First-principles data

compound & case & theory & remark & transition level above valence band of amorphous InGaZnO4 (+3/+1) [eV] & transition level above valence band of amorphous InGaZnO4 (+3/-2) [eV] \\
\hline
N on O's site with added F near the interface of amorphous SiO2 on amorphous InGaZnO4 (model 2) & 3.5 Å into the amorphous InGaZnO4 from interface 1 & HSE & one site in one model; the glass itself may hold the carrier; includes a wider rearrangement of the stack; an unsure charge correction; this method missed its lab check & 2.16 & 2.18 \\